## amorphous InGaZnO4 of low density (5.24 g/cm³), In atom (neighbours O at 2.09, 2.09, 2.15, 2.15 and 2.25 Å; nearest metal Ga at 2.88 Å; 4.61 Å from the defect) at an O vacancy holding one H (charge 0; as H on metal; the missing O was bonded to 2 In and 2 Zn; nearest metals Zn at 1.8 Å, Zn at 2.0 Å, Ga at 3.3 Å, In at 3.3 Å and In at 3.4 Å)
LAK on r2SCAN geometries results
remark: not checked against measurements; a learned potential made the glass; it may ionize in a larger cell; the isotropic part lacks core polarization; this form is never the stable one in HSE06
¹¹⁵In isotropic hyperfine coupling constant: 78.0 MHz
weakest principal hyperfine coupling to the indium-115 nucleus: 73.0 MHz
principal ¹¹⁵In hyperfine coupling constant of intermediate magnitude: 76.0 MHz
principal ¹¹⁵In hyperfine coupling constant of greatest magnitude: 85.0 MHz